Within DFT (LDA), Li2TaNbO6 in R3, #146 ([11-20]–[0001] shear strain: +2.25%) is found to have a directionally averaged hole effective mass (harmonic mean) of 1.924 m_0.